Calculated properties

r²SCAN run on Pt6Co7 (20-25) surface in R-3m finished: surface energy per unit area = 2.03 J/m²
r2SCAN+rVV10 run on Sn2ZnCdAs4 (0 0 1) surface in I-4 finished: surface energy per unit area = 0.81 J/m²
r2SCAN+rVV10 run on TlTaS3 in Pnma, (011) surface finished: surface energy per unit area = 0.44 J/m²
r2SCAN+rVV10 run on Mg2LiSbP (1 0 -2) surface in P21 (remark: perhaps lowered by a distortion) finished: surface energy per unit area = 0.63 J/m²
r2SCAN+rVV10 run on SrCaIn4Sb2As2 in P21/m, (110) surface finished: surface energy per unit area = 0.67 J/m²
r²SCAN run on TiZr3Zn4N8 (02-21) surface in P3m1 finished: surface energy per unit area = 1.40 J/m²
r²SCAN run on Mo3W2Mg3N10 (3 1 2) surface in Cmcm finished: surface energy per unit area = 1.64 J/m²
r2SCAN+rVV10 run on TlPb2Br5 in I4/mcm, (112) surface finished: surface energy per unit area = 0.29 J/m²
r²SCAN run on La2CaSi2S2 (10-17) surface in R-3m finished: surface energy per unit area = 0.66 J/m²
r2SCAN+rVV10 run on Al2O in Fmmm, (131) surface finished: surface energy per unit area = 0.66 J/m²
r²SCAN run on Ba2Pb in C2/m, (310) surface finished: surface energy per unit area = 0.47 J/m²
r2SCAN+rVV10 run on Be4MgSe5 (1 0 -2) surface in P21 finished: surface energy per unit area = 0.59 J/m²